Relaxed structures from a DFT study of these cases:
- an O vacancy with added H near the interface of monoclinic HfO2(001) on amorphous SiO2
- an O vacancy near the interface of monoclinic HfO2(001) on amorphous SiO2

They can include metastable forms and reference structures, such as a clean host or a free molecule. Learned potentials proposed many of the starting structures, and made any amorphous part.

A periodic cell (HHf50O177Si39, charge +2, net moment 1 μB), relaxed in r2SCAN:
267
Lattice="11.4649 0 0 0.1224 11.5557 0 0 0 26.6217" pbc="T T T"
O 0.528 4.084 0.035
O 10.469 1.847 0.094
O 2.877 8.653 0.076
O 7.942 8.852 0.119
O 3.43 11.329 0.083
O 1.179 6.74 0.2
O 6.132 4.171 0.305
O 2.771 2.301 0.51
O 9.647 5.298 0.538
O 0.585 9.316 0.498
O 7.437 0.275 0.621
O 5.474 7.044 0.716
Hf 5.667 11.412 0.669
Hf 3.565 6.795 0.898
Hf 9.994 9.026 0.953
Hf 0.766 2.242 1.196
Hf 7.749 4.507 1.222
Hf 9.117 0.787 1.383
Hf 4.698 3.202 1.358
Hf 2.393 10.109 1.523
Hf 0.136 5.585 1.552
Hf 6.828 8.002 1.666
O 1.172 0.321 1.771
O 8.288 2.697 1.819
O 3.607 4.928 1.754
O 5.893 9.758 1.933
O 10.636 7.361 1.996
O 5.463 1.478 2.373
O 10.119 10.703 2.405
O 0.909 3.781 2.531
O 7.747 6.177 2.462
O 3.284 8.371 2.557
O 10.799 1.761 2.734
O 8.616 8.675 2.731
O 6.293 4.052 2.828
O 1.653 6.284 2.827
O 3.856 10.98 2.757
O 3.521 2.869 3.214
O 10.325 5.117 3.228
O 8.106 0.545 3.293
O 1.239 9.75 3.27
O 5.858 7.567 3.476
Hf 0.2 0.013 3.635
Hf 7.145 2.312 3.649
Hf 2.607 4.633 3.673
Hf 9.51 6.967 3.671
Hf 4.827 9.354 3.727
Hf 3.948 1.073 3.994
Hf 10.859 3.358 4.138
Hf 1.762 7.947 4.093
Hf 8.661 10.298 4.091
Hf 6.31 5.701 4.161
O 1.931 0.806 4.398
O 8.849 3.036 4.512
O 4.319 5.387 4.498
O 11.222 7.577 4.558
O 6.652 9.943 4.561
O 5.869 1.296 5.037
O 10.53 10.546 5.046
O 1.298 3.641 5.098
O 8.225 5.921 5.122
O 3.638 8.249 5.151
O 11.147 1.462 5.337
O 4.348 10.745 5.325
O 6.597 3.787 5.401
O 2.038 6.084 5.409
O 8.944 8.38 5.378
O 3.606 2.073 5.896
O 1.371 8.974 5.925
O 10.486 4.383 5.969
O 8.265 11.266 5.961
O 5.967 6.67 6.076
Hf 6.246 11.113 6.218
Hf 1.594 1.745 6.274
Hf 8.486 4.017 6.349
Hf 3.88 6.377 6.335
Hf 10.866 8.62 6.33
Hf 9.919 0.398 6.706
Hf 5.301 2.8 6.728
Hf 7.798 7.284 6.715
Hf 3.106 9.654 6.721
Hf 0.762 5.058 6.784
O 2.172 11.449 7.037
O 8.972 2.207 7.128
O 4.412 4.602 7.176
O 11.294 6.859 7.24
O 10.895 10.253 7.648
O 6.203 1.1 7.661
O 1.663 3.364 7.707
O 8.54 5.659 7.799
O 4.061 7.949 7.768
O 0.113 1.28 7.94
O 4.931 10.489 7.876
O 7.046 3.61 8.028
O 2.437 5.941 8.036
O 9.292 8.178 8.021
H 5.77 6.609 8.141
O 8.838 0.058 8.522
O 4.272 2.467 8.545
O 2.066 9.304 8.515
O 11.153 4.702 8.631
O 6.529 6.986 8.621
Hf 7.939 1.837 8.916
Hf 1.105 11.115 8.878
Hf 3.316 4.239 8.99
Hf 5.579 8.884 9.029
Hf 10.244 6.505 9.084
Hf 4.709 0.644 9.289
Hf 0.173 2.885 9.377
Hf 9.398 9.807 9.357
Hf 7.162 5.078 9.533
Hf 2.491 7.554 9.481
O 2.732 0.251 9.651
O 7.368 9.485 9.659
O 9.649 2.425 9.872
O 5.124 4.904 9.866
O 0.542 7.09 9.928
O 11.275 10.12 10.193
O 6.601 0.826 10.258
O 2.037 3.182 10.3
O 9.008 5.345 10.423
O 4.445 7.759 10.41
O 0.477 0.977 10.532
O 5.11 10.265 10.527
O 7.356 3.271 10.57
O 2.865 5.607 10.65
O 9.701 7.907 10.711
O 4.331 1.626 11.06
O 2.116 8.83 11.132
O 8.967 10.92 11.116
O 11.277 3.825 11.281
Hf 2.316 1.21 11.534
O 6.744 6.085 11.512
Hf 7.064 10.447 11.609
Hf 9.262 3.574 11.651
Hf 4.728 5.89 11.674
Hf 0.123 8.225 11.734
Hf 6.141 2.156 11.839
Hf 10.761 11.511 11.829
Hf 3.853 9.461 11.951
Hf 1.569 4.581 12.063
O 7.509 8.727 12.322
Hf 8.429 7.009 12.413
O 3.051 11.153 12.352
O 5.026 3.84 12.503
O 1.482 6.845 12.579
O 10.983 9.809 12.699
O 9.652 1.633 12.798
O 2.558 2.873 12.847
O 7.241 0.628 12.886
O 4.022 7.677 13.01
O 0.714 0.635 13.115
O 7.622 3.033 13.075
O 9.363 4.913 13.118
O 5.48 10.491 13.091
O 10.498 7.042 13.166
O 3.3 5.366 13.297
O 4.8 1.572 13.598
Si 4.01 3.082 13.567
Si 2.725 6.862 13.618
Si 8.269 1.667 13.68
O 0.482 4.755 13.671
Si 10.599 5.566 13.972
O 1.609 9.809 14.244
Si 5.051 0.022 14.265
O 8.093 6.944 14.364
Si 0.858 11.289 14.458
O 10.806 11.044 15.023
O 3.884 3.475 15.077
O 2.295 7.398 15.079
O 3.942 10.987 15.078
O 8.229 1.64 15.295
O 6.157 0.239 15.399
Si 1.596 8.796 15.538
O 8.948 9.155 15.512
O 10.419 5.396 15.563
O 1.56 0.421 15.684
Si 8.241 7.699 15.777
O 11.504 8.651 15.916
Si 10.344 9.804 15.985
Si 6.904 1.377 16.263
Si 2.919 11.117 16.314
O 6.021 2.739 16.416
O 6.774 7.86 16.404
Si 4.624 3.58 16.505
O 4.79 5.163 16.75
O 2.421 9.604 16.686
O 9.075 6.959 16.978
Si 10.282 5.893 17.104
O 3.564 2.974 17.547
O 10.234 10.364 17.475
O 3.451 0.327 17.557
O 0.198 6.594 17.571
O 7.203 0.783 17.728
O 4.586 7.711 17.652
Si 6.095 8.32 17.784
Si 4.229 6.144 17.923
O 6.33 9.907 17.859
O 2.652 5.975 18.123
O 10.023 4.739 18.248
Si 3.103 1.685 18.391
O 1.525 1.687 18.694
Si 7.04 11.07 18.735
Si 1.244 6.38 18.782
Si 10.08 10.591 19.058
O 5.026 5.648 19.237
O 6.682 7.697 19.176
O 8.484 10.674 19.372
O 10.753 0.378 19.453
O 1.399 7.734 19.63
O 4 1.711 19.713
Si 10.735 4.403 19.705
O 0.679 5.204 19.735
Si 0.4 1.476 19.849
O 10.783 9.372 19.866
O 5.954 11.351 19.895
O 11.04 2.849 19.968
Si 6.178 6.431 20.048
O 7.424 5.464 20.338
Si 0.757 8.932 20.477
O 1.834 10.153 20.459
Si 4.839 0.768 20.712
O 9.832 4.867 20.97
O 1.195 1.028 21.213
O 5.871 1.693 21.529
O 5.486 6.818 21.476
Si 8.357 5.012 21.577
Si 2.203 11.26 21.599
O 3.812 11.554 21.595
O 5.241 4.181 21.971
O 0.545 8.498 22.033
O 7.772 3.591 22.163
Si 6.271 2.994 22.371
Si 5.043 5.687 22.543
O 8.308 6.176 22.735
O 1.699 10.629 23.035
O 3.543 5.804 23.076
Si 0.738 9.34 23.394
O 6.066 2.487 23.912
O 5.985 5.814 23.86
Si 7.377 6.582 24.01
O 10.766 9.799 23.968
O 10.11 0.698 24.321
O 1.697 4.685 24.347
O 7.103 8.148 24.278
O 11.217 2.988 24.399
Si 3.214 5.167 24.531
O 8.259 10.412 24.506
O 3.524 1.429 24.578
O 1.33 8.399 24.577
O 10.691 5.502 24.754
Si 9.792 10.763 24.793
Si 4.804 2.43 24.889
O 4.121 3.883 24.956
Si 0.319 4.36 25.04
Si 11.069 1.617 25.188
Si 7.262 9.404 25.295
O 8.114 6.011 25.355
O 1.107 1.089 25.678
O 3.448 6.226 25.679
O 5.928 10.18 25.743
Si 9.669 6.208 25.777
Si 2.747 1.1 25.96
O 10.128 7.718 26.011
Si 1.378 8.22 26.169
O 5.204 1.826 26.37
O 9.958 10.778 26.423

A periodic cell (HHf50O177Si39, charge +2, net moment 1 μB), relaxed in r2SCAN:
267
Lattice="11.4649 0 0 0.1224 11.5557 0 0 0 26.6217" pbc="T T T"
O 0.526 4.079 0.048
O 10.466 1.839 0.111
O 2.873 8.648 0.084
O 7.941 8.842 0.127
O 3.425 11.323 0.089
O 1.176 6.736 0.213
O 6.137 4.167 0.311
O 2.771 2.296 0.523
O 9.639 5.293 0.539
O 0.581 9.308 0.51
O 7.433 0.26 0.645
O 5.474 7.04 0.716
Hf 5.661 11.403 0.682
Hf 3.566 6.791 0.902
Hf 9.992 9.014 0.969
Hf 0.766 2.235 1.209
Hf 7.752 4.494 1.234
Hf 9.116 0.773 1.402
Hf 4.701 3.2 1.369
Hf 2.386 10.102 1.533
Hf 0.129 5.581 1.567
Hf 6.827 7.992 1.673
O 1.167 0.311 1.783
O 8.285 2.681 1.831
O 3.608 4.927 1.764
O 5.886 9.744 1.938
O 10.626 7.352 2.015
O 5.46 1.471 2.383
O 10.118 10.688 2.426
O 0.905 3.774 2.544
O 7.745 6.168 2.47
O 3.276 8.358 2.567
O 10.798 1.749 2.747
O 8.609 8.665 2.75
O 6.291 4.041 2.832
O 1.643 6.273 2.848
O 3.855 10.972 2.756
O 3.52 2.864 3.222
O 10.315 5.107 3.237
O 8.109 0.531 3.32
O 1.238 9.738 3.284
O 5.85 7.556 3.479
Hf 0.194 -0.001 3.648
Hf 7.142 2.302 3.659
Hf 2.611 4.63 3.687
Hf 9.495 6.955 3.697
Hf 4.817 9.338 3.729
Hf 3.943 1.064 3.996
Hf 10.859 3.35 4.145
Hf 1.764 7.933 4.115
Hf 8.657 10.28 4.115
Hf 6.311 5.694 4.167
O 1.925 0.798 4.405
O 8.851 3.027 4.514
O 4.323 5.376 4.51
O 11.216 7.562 4.578
O 6.644 9.932 4.562
O 5.865 1.279 5.046
O 1.304 3.63 5.107
O 8.213 5.904 5.132
O 10.527 10.535 5.075
O 3.64 8.238 5.167
O 4.332 10.736 5.319
O 11.142 1.452 5.35
O 6.59 3.762 5.394
O 2.057 6.075 5.432
O 8.928 8.364 5.407
O 3.606 2.053 5.901
O 1.364 8.978 5.934
O 10.493 4.375 5.973
O 8.258 11.238 5.997
O 5.965 6.651 6.08
Hf 6.225 11.091 6.21
Hf 1.594 1.743 6.275
Hf 8.481 4.028 6.337
Hf 10.852 8.606 6.336
Hf 3.919 6.346 6.37
Hf 9.91 0.4 6.724
Hf 5.306 2.776 6.732
Hf 3.103 9.645 6.723
Hf 0.772 5.051 6.786
Hf 7.75 7.277 6.787
O 8.97 2.211 7.134
O 2.192 11.453 7.053
O 4.38 4.546 7.167
O 11.317 6.851 7.25
O 6.221 1.071 7.678
O 1.661 3.353 7.719
O 10.913 10.256 7.685
O 8.578 5.644 7.783
O 4.029 7.949 7.778
O 0.118 1.277 7.95
O 4.957 10.443 7.869
O 7.032 3.633 8.011
O 9.348 8.196 8.028
O 2.448 5.922 8.059
O 2.057 9.295 8.525
O 8.858 0.069 8.561
O 4.275 2.427 8.555
O 11.16 4.7 8.638
O 6.74 7.104 8.731
Hf 7.942 1.89 8.913
Hf 1.14 11.127 8.878
Hf 3.314 4.211 8.997
Hf 5.547 8.7 8.979
H 7.381 10.64 8.971
Hf 10.242 6.496 9.073
Hf 4.719 0.604 9.286
Hf 0.179 2.884 9.385
O 7.377 9.77 9.412
Hf 9.561 9.786 9.366
Hf 7.097 5.198 9.47
Hf 2.464 7.533 9.488
O 2.754 0.22 9.674
O 9.652 2.441 9.877
O 5.096 4.892 9.866
O 0.528 7.092 9.951
O 11.356 10.123 10.234
O 6.622 0.805 10.259
O 2.039 3.152 10.317
O 8.97 5.406 10.432
O 4.422 7.696 10.407
O 0.486 0.979 10.544
O 7.345 3.285 10.546
O 5.169 10.186 10.513
O 2.832 5.58 10.669
O 9.709 7.967 10.685
O 4.353 1.594 11.066
O 2.141 8.81 11.149
O 8.992 10.877 11.122
O 11.26 3.852 11.271
Hf 2.333 1.186 11.548
O 6.711 6.03 11.535
Hf 9.232 3.616 11.62
Hf 7.051 10.51 11.614
Hf 4.705 5.863 11.688
Hf 6.15 2.19 11.82
Hf 0.144 8.239 11.756
Hf 3.891 9.433 11.943
Hf 10.766 11.532 11.855
O 7.391 8.672 12.025
Hf 1.56 4.563 12.075
Hf 8.407 7.004 12.328
O 3.086 11.125 12.357
O 5.006 3.821 12.515
O 1.475 6.855 12.613
O 10.986 9.823 12.72
O 9.657 1.649 12.804
O 7.25 0.65 12.885
O 2.551 2.852 12.859
O 4.032 7.659 13.018
O 0.742 0.635 13.119
O 7.621 3.052 13.067
O 9.325 4.942 13.105
O 10.48 7.048 13.126
O 5.516 10.482 13.108
O 3.282 5.356 13.317
O 4.794 1.553 13.608
Si 4.001 3.052 13.581
Si 2.728 6.859 13.637
Si 8.275 1.694 13.682
O 0.45 4.752 13.665
Si 10.576 5.581 13.947
Si 5.06 0.014 14.278
O 8.056 7.06 14.277
O 1.62 9.817 14.257
Si 0.883 11.299 14.469
O 10.831 11.076 15.041
O 3.871 3.455 15.087
O 2.307 7.409 15.097
O 3.969 10.953 15.1
O 8.228 1.668 15.297
O 6.173 0.246 15.402
O 10.393 5.423 15.538
Si 1.597 8.805 15.549
O 8.947 9.206 15.484
O 1.599 0.44 15.68
Si 8.222 7.753 15.724
O 11.497 8.664 15.905
Si 10.347 9.827 15.982
Si 6.906 1.391 16.268
Si 2.937 11.117 16.327
O 6.016 2.749 16.422
O 6.76 7.904 16.365
Si 4.615 3.584 16.511
O 4.773 5.171 16.736
O 2.406 9.617 16.706
O 9.048 6.992 16.919
Si 10.253 5.924 17.077
O 10.224 10.362 17.479
O 3.469 0.337 17.563
O 3.562 2.986 17.562
O 0.164 6.624 17.558
O 4.578 7.719 17.627
O 7.201 0.793 17.733
Si 6.087 8.328 17.764
Si 4.206 6.158 17.904
O 6.32 9.915 17.864
O 2.625 6.003 18.09
O 9.992 4.767 18.22
Si 3.102 1.691 18.398
O 1.522 1.678 18.688
Si 7.029 11.079 18.738
Si 1.219 6.399 18.762
O 6.673 7.682 19.146
Si 10.068 10.594 19.063
O 4.99 5.658 19.225
O 8.472 10.68 19.375
O 10.742 0.382 19.451
O 1.38 7.742 19.627
O 3.99 1.723 19.726
Si 10.712 4.414 19.672
O 0.657 5.212 19.702
Si 0.388 1.483 19.839
O 11.027 2.859 19.925
O 10.766 9.376 19.875
O 5.942 11.361 19.895
Si 6.156 6.428 20.032
O 7.396 5.452 20.321
Si 0.742 8.936 20.483
O 1.816 10.161 20.461
Si 4.826 0.773 20.72
O 9.811 4.868 20.941
O 1.178 1.038 21.208
O 5.86 1.691 21.543
O 5.471 6.817 21.462
O 3.672 0.003 21.596
Si 8.339 5.012 21.558
Si 2.184 11.269 21.601
O 5.234 4.181 21.974
O 0.538 8.5 22.039
O 7.764 3.592 22.157
Si 6.264 2.995 22.377
Si 5.036 5.69 22.54
O 8.297 6.183 22.71
O 1.681 10.636 23.036
O 3.539 5.801 23.081
Si 0.73 9.341 23.402
O 6.067 2.49 23.919
O 5.984 5.825 23.851
Si 7.38 6.587 23.997
O 10.758 9.793 23.98
O 10.109 0.692 24.337
O 7.107 8.152 24.277
O 11.21 2.985 24.414
O 1.701 4.668 24.357
Si 3.214 5.162 24.537
O 8.256 10.415 24.523
O 3.525 1.43 24.589
O 1.327 8.402 24.585
O 10.702 5.503 24.762
Si 9.789 10.759 24.811
Si 4.807 2.429 24.9
O 4.128 3.884 24.967
Si 0.321 4.354 25.053
Si 11.066 1.614 25.204
O 8.123 6.01 25.334
Si 7.26 9.4 25.305
O 1.107 1.089 25.69
O 3.442 6.225 25.682
Si 9.67 6.204 25.779
O 5.925 10.173 25.754
Si 2.746 1.098 25.971
O 10.13 7.713 26.023
Si 1.373 8.215 26.179
O 5.207 1.822 26.38
O 9.956 10.771 26.441

A periodic cell (HHf50O177Si39, charge +2, net moment 1 μB), relaxed in r2SCAN:
267
Lattice="11.4649 0 0 0.1224 11.5557 0 0 0 26.6217" pbc="T T T"
O 0.521 4.088 0.039
O 10.465 1.85 0.095
O 2.866 8.655 0.067
O 7.94 8.852 0.127
O 3.423 11.332 0.075
O 1.181 6.739 0.209
O 6.131 4.182 0.31
O 2.769 2.304 0.513
O 9.639 5.296 0.542
O 0.573 9.311 0.487
O 7.438 0.28 0.613
O 5.454 7.07 0.736
Hf 5.668 11.425 0.668
Hf 3.545 6.785 0.884
Hf 9.989 9.012 0.955
Hf 0.762 2.254 1.196
Hf 7.747 4.503 1.233
Hf 9.118 0.785 1.381
Hf 4.698 3.208 1.367
Hf 2.359 10.118 1.496
Hf 0.127 5.585 1.568
Hf 6.82 8.018 1.672
O 1.162 0.324 1.759
O 8.287 2.685 1.82
O 3.601 4.931 1.752
O 10.625 7.359 2.011
O 5.893 9.784 1.964
O 5.459 1.468 2.371
O 10.14 10.7 2.412
O 0.91 3.783 2.538
O 7.732 6.188 2.464
O 3.259 8.365 2.545
O 10.804 1.758 2.737
O 8.615 8.684 2.747
O 3.817 10.988 2.74
O 6.3 4.042 2.829
O 1.64 6.281 2.847
O 3.54 2.879 3.226
O 10.315 5.112 3.234
O 8.091 0.511 3.288
O 1.245 9.749 3.272
O 5.867 7.601 3.496
Hf 0.237 0.029 3.643
Hf 7.153 2.307 3.659
Hf 2.615 4.643 3.696
Hf 9.492 6.953 3.699
Hf 4.705 9.341 3.667
Hf 3.966 1.079 3.999
Hf 1.729 7.936 4.128
Hf 8.781 10.313 4.075
Hf 10.872 3.354 4.151
Hf 6.315 5.699 4.171
O 1.953 0.806 4.399
O 8.861 3.011 4.507
O 4.33 5.398 4.499
O 11.199 7.575 4.579
O 6.688 9.77 4.594
H 6.851 8.831 4.775
O 5.897 1.256 5.029
O 10.566 10.555 5.046
O 1.32 3.639 5.101
O 8.224 5.898 5.13
O 3.619 8.258 5.144
O 11.166 1.463 5.34
O 4.417 10.727 5.293
O 6.596 3.769 5.383
O 2.064 6.088 5.43
O 8.906 8.377 5.4
O 3.628 2.053 5.893
O 1.358 8.971 5.94
O 8.262 11.245 5.933
O 10.503 4.369 5.969
O 5.977 6.7 6.041
Hf 1.607 1.745 6.29
Hf 8.491 4.012 6.344
Hf 6.249 11.13 6.295
Hf 3.925 6.373 6.383
Hf 10.847 8.603 6.37
Hf 9.915 0.411 6.726
Hf 5.308 2.805 6.745
Hf 3.109 9.646 6.737
Hf 0.78 5.056 6.8
Hf 7.778 7.231 6.831
O 2.2 11.453 7.04
O 8.97 2.211 7.13
O 4.401 4.573 7.166
O 11.317 6.851 7.249
O 10.889 10.263 7.647
O 6.211 1.088 7.666
O 1.671 3.35 7.711
O 8.605 5.61 7.784
O 4.034 7.966 7.763
O 0.118 1.275 7.939
O 4.961 10.455 7.87
O 7.032 3.625 8.008
O 9.341 8.176 8.033
O 2.456 5.925 8.053
O 8.844 0.084 8.521
O 2.046 9.299 8.508
O 4.279 2.439 8.55
O 11.179 4.705 8.639
O 6.699 7.043 8.667
Hf 7.935 1.877 8.934
Hf 1.104 11.111 8.887
Hf 3.324 4.221 9.01
Hf 5.637 8.754 9.014
Hf 10.252 6.503 9.109
Hf 4.71 0.602 9.307
Hf 0.178 2.887 9.39
Hf 9.394 9.823 9.365
Hf 7.104 5.191 9.485
Hf 2.495 7.55 9.487
O 7.376 9.568 9.627
O 2.731 0.231 9.662
O 9.653 2.436 9.871
O 5.104 4.88 9.883
O 0.546 7.09 9.94
O 11.281 10.129 10.2
O 6.601 0.836 10.252
O 2.04 3.17 10.309
O 8.982 5.377 10.418
O 4.448 7.719 10.405
O 0.479 0.982 10.536
O 5.121 10.224 10.514
O 7.35 3.287 10.555
O 2.846 5.599 10.663
O 9.706 7.924 10.719
O 4.332 1.606 11.066
O 2.129 8.827 11.125
O 8.974 10.931 11.124
O 11.267 3.846 11.273
Hf 2.318 1.201 11.546
O 6.722 6.081 11.523
Hf 9.233 3.608 11.629
Hf 7.058 10.464 11.588
Hf 4.714 5.882 11.688
Hf 0.126 8.239 11.741
Hf 6.143 2.183 11.824
Hf 10.761 11.526 11.837
Hf 3.87 9.457 11.944
Hf 1.56 4.581 12.073
O 7.484 8.726 12.277
Hf 8.419 7.016 12.391
O 3.048 11.138 12.355
O 5.01 3.837 12.514
O 1.475 6.86 12.593
O 10.99 9.824 12.707
O 9.648 1.648 12.792
O 7.232 0.65 12.873
O 2.549 2.869 12.854
O 4.023 7.675 13.011
O 0.719 0.646 13.121
O 7.618 3.053 13.068
O 9.351 4.931 13.108
O 5.482 10.495 13.086
O 10.491 7.056 13.164
O 3.286 5.369 13.311
O 4.791 1.569 13.604
Si 4 3.07 13.576
Si 2.722 6.87 13.627
Si 8.265 1.684 13.669
O 0.468 4.764 13.674
Si 10.586 5.579 13.966
Si 5.053 0.022 14.262
O 8.085 6.964 14.347
O 1.609 9.819 14.255
Si 0.862 11.298 14.464
O 10.81 11.058 15.031
O 3.868 3.468 15.085
O 2.299 7.41 15.089
O 3.95 10.983 15.085
O 8.224 1.655 15.285
O 6.162 0.238 15.394
Si 1.597 8.807 15.546
O 8.95 9.166 15.502
O 10.402 5.403 15.557
O 1.569 0.433 15.687
Si 8.236 7.712 15.762
O 11.503 8.662 15.925
Si 10.342 9.813 15.983
Si 6.903 1.381 16.255
Si 2.925 11.124 16.317
O 6.014 2.741 16.414
O 6.77 7.876 16.392
Si 4.619 3.582 16.505
O 4.787 5.167 16.743
O 2.419 9.615 16.697
O 9.065 6.971 16.969
Si 10.269 5.901 17.096
O 10.218 10.372 17.473
O 3.456 0.338 17.56
O 3.566 2.986 17.561
O 0.187 6.597 17.566
O 4.583 7.715 17.646
O 7.202 0.788 17.722
Si 6.092 8.325 17.776
Si 4.223 6.149 17.914
O 6.323 9.913 17.861
O 2.645 5.984 18.113
O 10.011 4.745 18.242
Si 3.101 1.693 18.394
O 1.522 1.691 18.695
Si 7.034 11.079 18.73
Si 1.236 6.381 18.773
Si 10.07 10.596 19.056
O 5.017 5.651 19.232
O 6.681 7.696 19.165
O 8.475 10.684 19.376
O 10.749 0.379 19.453
O 1.387 7.732 19.63
O 3.989 1.718 19.725
Si 10.728 4.406 19.695
O 0.675 5.201 19.724
Si 0.394 1.479 19.846
O 10.772 9.373 19.861
O 5.949 11.362 19.891
O 11.032 2.851 19.963
Si 6.173 6.433 20.038
O 7.416 5.462 20.332
Si 0.744 8.931 20.472
O 1.823 10.151 20.459
Si 4.83 0.769 20.713
O 9.828 4.87 20.964
O 1.188 1.028 21.212
O 5.86 1.688 21.543
O 5.484 6.82 21.468
Si 8.352 5.011 21.568
Si 2.194 11.259 21.596
O 3.804 11.549 21.595
O 5.241 4.181 21.97
O 0.527 8.499 22.029
O 7.77 3.589 22.158
Si 6.27 2.994 22.37
Si 5.04 5.689 22.534
O 8.302 6.175 22.73
O 1.689 10.626 23.034
O 3.538 5.8 23.065
Si 0.728 9.338 23.39
O 6.071 2.496 23.917
O 5.976 5.823 23.855
Si 7.373 6.582 24.005
O 10.761 9.797 23.98
O 10.105 0.697 24.328
O 7.105 8.149 24.282
O 11.21 2.992 24.401
O 1.694 4.684 24.351
Si 3.212 5.167 24.52
O 8.254 10.415 24.517
O 3.526 1.437 24.579
O 1.318 8.387 24.569
O 10.689 5.505 24.758
Si 9.788 10.764 24.802
Si 4.806 2.437 24.89
O 4.121 3.889 24.957
Si 0.316 4.362 25.043
Si 11.066 1.62 25.189
Si 7.258 9.402 25.299
O 8.109 6.01 25.35
O 1.106 1.097 25.675
O 3.449 6.232 25.664
Si 9.661 6.201 25.78
O 5.923 10.171 25.757
Si 2.744 1.108 25.958
O 10.123 7.711 26.018
Si 1.369 8.213 26.16
O 5.205 1.834 26.373
O 9.953 10.777 26.434
